Task: estimate the HSE06 result for LiBaSr$_3$B$_3$N$_6$ (R$\bar{3}$m, #166).
Answer: calculated lowest direct bandgap 4.352 eV

Q: What does GW (G0W0 from r2SCAN) give for Al$_3$PAs$_2$ (I$\bar{4}$m2, #119)?
A: The calculated lowest direct bandgap is 2.690 eV.